We ran r²SCAN+rVV10 on an F atom (bonded to W, and to Al of the surface; F-W 2.18 Å, F-surface Al 1.86 Å; one of 2 alike) of intact adsorbed WF6 on bare RuAl(110) surface (surface concentration Γ = 1.00 nm⁻²) (remark: partly dissociated, with a bond stretched by over 18%; at best metastable, as a reacted form is lower) and found that its vertical offset Δz from the highest non-H atom of the pre-adsorption surface is 1.9 Å.
When the silicon nitride wet-etch step in which aqueous HF with acetic acid breaks the Si-N bond of the model cluster Si(NH2)3-N(SiH3)2 (associative mechanism, 3 additional explicit waters, preformed etchant complex at 1 mol/L) is calculated with PBE0-D3(BJ)/SMD//B3LYP-D4 (remark: this method missed its lab check; in ωB97M-V/SMD it lies below a neighboring minimum, so is no barrier from that side), the relative Gibbs energy of TS2 (hydrogen transfer, 25 °C, separated reactants as zero) is -51.8 kJ mol⁻¹ and the ΔG_TS4 relative to the sum of the isolated reactants (H transfer, T = 25 °C) is -57.4 kJ mol⁻¹.
We ran harmonic transition-state theory on RPBE//rev-vdW-DF2 on CH2C(O)CHCO* → CH2C(CH)O* + CO* on Ru(0001) and found that its log10(k_1/s⁻¹), forward step, T = 200 °C is 6.4, its log10(k_1/s⁻¹), forward step, T = 300 °C is 7.7, its log10(k_1/s⁻¹), forward step, T = 400 °C is 8.7 and its common logarithm of the rate constant of the back reaction in s⁻¹ per site, at 300 °C and unit coverages is 2.4.
We ran DFT-r2SCAN on a Ga atom (bonded to 4 O; 3.99 Å from the defect) at an O vacancy (charge 0; the missing O was bonded to 1 Ga and 2 Zn; nearest metals Zn at 1.5 Å, Ga at 1.7 Å, Zn at 1.9 Å, Zn at 3.2 Å and Zn at 3.5 Å) in a-InGaZnO4 (cooling rate 3 K/ps) (remark: not checked against measurements; a learned potential made the glass; with the core hole its sign may differ) and found that its Ga 1s binding energy shift in the initial-state approximation, relative to the Ga mean in the pristine film is 0.02 eV and its Ga 1s BE shift (initial state only, same atom, defective minus pristine) is 0.02 eV.
We ran r²SCAN+rVV10 on epitaxial Pd strained to the in-plane lattice of Ta(100) (1 ML) and found that its workfunction is 4.49 eV, its shortest distance between the first layer and substrate Ta atoms is 2.73 Å, its atoms-in-molecules (AIM) charge per atom of the first layer is -0.80 e, its top-layer spin magnetic moment per atom (Hirshfeld, absolute value) is 0.00 Bohr magnetons and its d-band center of the topmost atomic layer (E_F = 0) is -2.89 eV.
We ran rev-vdW-DF2 on CH2CHCH(ads) → CHCHCH(ads) + H(ads) on hexagonal MoSi2(10-11) (Si termination) (remark: not checked against measurements) and found that its reaction energy E_rxn, non-interacting separate adsorbates is -0.55 eV.
When In-O bond breaking by H2O in the water-solvated In(OH)F(H2O)-OIn(OH)2(H2O) cluster model of In2O3 (extra explicit H2O: 3, medium: pure water, reaction: hydrolysis) is calculated with PBE0-D3(BJ)/SMD//B3LYP-D4 (remark: this method missed its lab check; the metal has fewer neighbors than in many solids, so may react far more easily than its film; the metal may hold too few waters; ωB97M-V's barriers on metals are below measured ones; forms with a further bridge, which can be much lower, were left out), the ΔG‡ at 25 °C (maximum rise in G from the reactants or any prior minimum) is 41.6 kJ mol⁻¹ and the lg(k/s⁻¹) per bond from Eyring theory in pure H2O at 25 °C is 5.5.
We ran HISS on the point defect Al_{Hf} in monoclinic HfO2 (μ_tot(q = 0) = 1 μB, μ_tot(q = -1) = 0 μB) (remark: the same atoms are lower as another defect; the carrier changes its orbital on the way; such barriers missed their lab check, and real ones can be far lower) and found that its Marcus barrier for electron capture in charge state 0 is 2.09 eV.